Computed values

formula & case & functional & remark & log10 of the equilibrium fractional coverage by the intact molecule, ignoring reactions (250 °C) \\
\hline
pristine (100) surface of TiN & (cyclopentadienyl)trimethoxohafnium adsorbed, 1.16 nm² cell, gas at 10 Pa & transition-state theory on optB88-vdW//r2SCAN+rVV10 & not checked against measurements; crowded by its periodic images & 0.0 \\
clean W(110) surface & methoxo(methyl)bis(methylcyclopentadienyl)hafnium adsorbed on a full inhibitor layer of butanethiol (bound by BuSH → C4H9* + S* + ½ H2; 2.7 per nm²), 1.48 nm² cell, gas at 10 Pa & transition-state theory on optB88-vdW//r2SCAN+rVV10 & not checked against measurements; with estimated vibrations & -4.9 \\
amorphous Si3N4 with 4.3 NH2 and 4.3 NH per nm² & bis(tert-butylimido)bis(dimethylamido)molybdenum adsorbed on a full inhibitor layer of acetic acid (bound by AcOH + NH2* → C2H3O2* + NH3; 4.3 per nm²), less one molecule per cell,, 1.16 nm² cell, gas at 10 Pa & transition-state theory on optB88-vdW//r2SCAN+rVV10 & not checked against measurements; one patch of a glass that a learned potential made; the slab has a lower form; with estimated vibrations & -4.5 \\
amorphous SiO2 with 4.1 OH/nm² & ZrCl4 adsorbed on a full inhibitor layer of (dimethylamino)trimethylsilane (bound by SiMe3(NMe2) + H* → SiC3H9* + C2H7N; 2.8 per nm²), 1.45 nm² cell, gas at 10 Pa & transition-state theory on HSE06-D3(BJ)//r2SCAN+rVV10 & not checked against measurements; one patch of a glass that a learned potential made; the slab has a lower form; with estimated vibrations & -6.5 \\
clean Ru(0001) surface & (cyclopentadienyl)tris(dimethylamido)hafnium adsorbed on a full inhibitor layer of trimethylamine (bound by NMe3 → C3H8N* + ½ H2; 3.2 per nm²), 1.57 nm² cell, gas at 10 Pa & transition-state theory on r2SCAN+rVV10 & not checked against measurements; with estimated vibrations & -7.7 \\
hydroxylated m-ZrO2(-111) surface (4.5 bridging OH/nm²) & tricarbonyl(trimethylenemethane)ruthenium adsorbed on a full inhibitor layer of trimethoxy(propyl)silane (bound by Si(nPr)(OMe)3 + H* → SiC5H13O2* + CH4O; 2.3 per nm²), 1.33 nm² cell, gas at 10 Pa & transition-state theory on r2SCAN+rVV10 & not checked against measurements; with estimated vibrations & -9.5 \\
clean Cu(111) surface & tetraisopropoxohafnium adsorbed, 1.48 nm² cell, gas at 10 Pa & transition-state theory on r2SCAN+rVV10 & - & 0.0 \\
amorphous HfO2 with 6.7 OH per nm² & methoxo(methyl)bis(methylcyclopentadienyl)hafnium adsorbed, 1.19 nm² cell, gas at 10 Pa & transition-state theory on ωB97M-V//r2SCAN+rVV10 & not checked against measurements; one patch of a glass that a learned potential made & -0.4 \\
amorphous Al2O3 with 7.2 OH/nm² & tetrakis(dimethylamido)zirconium adsorbed, 1.11 nm² cell, gas at 10 Pa & transition-state theory on optB88-vdW//r2SCAN+rVV10 & not checked against measurements; crowded by its periodic images; includes a surface proton's move; one patch of a glass that a learned potential made; the slab has a lower form & -0.2 \\
bare Mo(110) & tricarbonyl(trimethylenemethane)ruthenium adsorbed on a full inhibitor layer of bis(dimethylamino)dimethylsilane (bound by SiMe2(NMe2)2 → SiC6H17N2* + ½ H2; 2.0 per nm²), 1.54 nm² cell, gas at 10 Pa & transition-state theory on optB88-vdW//r2SCAN+rVV10 & not checked against measurements; it binds more strongly between the inhibitors; with estimated vibrations & -8.7 \\
amorphous TiO2 with 4.1 OH/nm² & dichlorobis(cyclopentadienyl)hafnium adsorbed, 1.46 nm² cell, gas at 10 Pa & transition-state theory on r2SCAN+rVV10 & not checked against measurements; one patch of a glass that a learned potential made & -2.5 \\